Crystal & Theory & Remark & Thermodynamic threshold energy at 0 K [eV] \\
\hline
CHI$_2$⁻ + H dissociation channel of electron attachment to an isolated CH$_2$I$_2$ molecule & PBE0-D3(BJ)//ωB97X-D3(BJ) & not checked against measurements & 2.15 \\
dissociative electron attachment to gas-phase ZrF$_2$(NH$_2$) yielding F⁻ and ZrF(NH$_2$) & r2SCAN-D4//ωB97X-D3(BJ) & not checked against measurements; a ground state's spin is unsure & 3.72 \\
gas-phase reaction e + GaH(NH$_3$) → NH$_3$⁺ + GaH + 2e & B2GP-PLYP-D3(BJ)//ωB97X-D3(BJ) & not checked against measurements & 10.44 \\
Cl⁻ formation via the gas-phase ion-pair process HfCl + e → Cl⁻ + Hf⁺ + e & r2SCAN-D4//ωB97X-D3(BJ) & not checked against measurements; includes a large, rough spin-orbit shift; an atom's spin-orbit lowering may be too small & 8.09 \\